1. hexagonal tin iron germanide (SnFe3Ge2) (No. 187), non-spin-polarized: r2SCAN meta-GGA (remark: doubtful) N(E) within ~0.4 eV of EF 1.611 states/eV per atom
2. Hf4AlN3 (P63/mmc): vdW-DF-cx N(E) within ~0.4 eV of EF 0.245 states/eV per atom